First-principles data

Within r²SCAN, Zn₃Ni₂Yb [P6/mmm] is found to have an absorption cross section per unit volume of a small sphere in water from 400 to 700 nm of 18 μm²/μm³ and an absorption cross section per unit volume of a small sphere in water from 700 to 1350 nm of 5.2 μm²/μm³.

Ga₂Zn₅Ca [Immm] was studied in r²SCAN, where its absorption cross section per unit volume of a small sphere in water from 400 to 700 nm equals 10 μm²/μm³ and its absorption cross section per unit volume of a small sphere in water from 700 to 1350 nm equals 4.7 μm²/μm³.

Within r²SCAN, Bi₃Au₂Ag₄ [C2/m] is found to have an absorption cross section per unit volume of a small sphere in water from 400 to 700 nm of 14 μm²/μm³ and an absorption cross section per unit volume of a small sphere in water from 700 to 1350 nm of 3.6 μm²/μm³.

Within r²SCAN, In₃Au₃Sb [R3̄] is found to have an absorption cross section per unit volume of a small sphere in water from 400 to 700 nm of 12 μm²/μm³ and an absorption cross section per unit volume of a small sphere in water from 700 to 1350 nm of 2.1 μm²/μm³.

Within r²SCAN, Ni5SiB [P4/mmm] is found to have an absorption cross section per unit volume of a small sphere in water from 400 to 700 nm of 15 μm²/μm³ and an absorption cross section per unit volume of a small sphere in water from 700 to 1350 nm of 3.7 μm²/μm³.

Within r²SCAN, La4Ag3Si [P4/mmm] is found to have an absorption cross section per unit volume of a small sphere in water from 400 to 700 nm of 21 μm²/μm³ and an absorption cross section per unit volume of a small sphere in water from 700 to 1350 nm of 7.0 μm²/μm³.

Within r²SCAN, AuSc₂YC [P4/mmm] is found to have an absorption cross section per unit volume of a small sphere in water from 400 to 700 nm of 15 μm²/μm³ and an absorption cross section per unit volume of a small sphere in water from 700 to 1350 nm of 7.2 μm²/μm³.

Al₃Mg₂Ge [R3̄m] was studied in r²SCAN, where its absorption cross section per unit volume of a small sphere in water from 400 to 700 nm equals 6.2 μm²/μm³ and its absorption cross section per unit volume of a small sphere in water from 700 to 1350 nm equals 1.8 μm²/μm³.

Ni₂Sc₂Y [P4/mbm] was studied in r²SCAN, where its absorption cross section per unit volume of a small sphere in water from 400 to 700 nm equals 17 μm²/μm³ and its absorption cross section per unit volume of a small sphere in water from 700 to 1350 nm equals 4.9 μm²/μm³.

Zr2Rh3In [P-3m1] was studied in r²SCAN, where its absorption cross section per unit volume of a small sphere in water from 400 to 700 nm equals 10 μm²/μm³ and its absorption cross section per unit volume of a small sphere in water from 700 to 1350 nm equals 8.2 μm²/μm³.

MnFe2Rh3 [P4/mmm] was studied in r²SCAN, where its absorption cross section per unit volume of a small sphere in water from 400 to 700 nm equals 9.9 μm²/μm³ and its absorption cross section per unit volume of a small sphere in water from 700 to 1350 nm equals 3.6 μm²/μm³.

Ta₄ScC₅ [R3̄m] was studied in r²SCAN, where its absorption cross section per unit volume of a small sphere in water from 400 to 700 nm equals 20 μm²/μm³ and its absorption cross section per unit volume of a small sphere in water from 700 to 1350 nm equals 7.5 μm²/μm³.

Within r²SCAN, Au₂CaBa [P6₃/mmc] is found to have an absorption cross section per unit volume of a small sphere in water from 400 to 700 nm of 34 μm²/μm³ and an absorption cross section per unit volume of a small sphere in water from 700 to 1350 nm of 6.5 μm²/μm³.

Ni5Zn2B2 [Cmce] was studied in r²SCAN, where its absorption cross section per unit volume of a small sphere in water from 400 to 700 nm equals 17 μm²/μm³ and its absorption cross section per unit volume of a small sphere in water from 700 to 1350 nm equals 5.0 μm²/μm³.

Within r²SCAN, W₂Ta₃ [I4/mmm] is found to have an absorption cross section per unit volume of a small sphere in water from 400 to 700 nm of 13 μm²/μm³ and an absorption cross section per unit volume of a small sphere in water from 700 to 1350 nm of 5.9 μm²/μm³.

Within r²SCAN, Sn₃NiBa [I4mm] is found to have an absorption cross section per unit volume of a small sphere in water from 400 to 700 nm of 16 μm²/μm³ and an absorption cross section per unit volume of a small sphere in water from 700 to 1350 nm of 5.0 μm²/μm³.